First-principles data

| Compound | System | Theory | Remark | QCC C_Q for In-115 [MHz] |
|---|---|---|---|---|
| amorphous In-Ga oxide (In:Ga = 2:1) | In atom (bonded to 5 O at 2.04 to 2.16 Å), defect-free, quenched sample 3 | r2SCAN with semicore states | such values missed their lab check, which had only other elements; a learned potential made the glass | 379 |
| In-Ga-Zn oxide (amorphous, 3:1:1 metal atomic ratio) | In atom (bonded to 5 O; to 6 O without the defect; 2.94 Å from the defect) at an O vacancy holding two H (charge +2; as one H on metal and a hydroxyl; the missing O was bonded to 2 In and 1 Ga; nearest metals Ga at 1.7 Å, In at 2.3 Å, In at 2.9 Å, In at 3.3 Å and Zn at 3.4 Å) | LAK on r2SCAN geometries | such values missed their lab check, which had only other elements; a learned potential made the glass; includes a lasting rearrangement of the glass; the sign means little, as η is near 1 | 182 |